Calculated properties

Mg_Co at the Σ11 (113)[1-10] symmetric tilt grain boundary in CaF2-type CoSi<sub>2</sub> (1 solute atom per 0.94 nm²) was studied in RPBE (remark: not checked against measurements), where its energy of the solute at its most stable segregation site minus that on a substitutional site in bulk CoSi<sub>2</sub> equals -2.22 eV.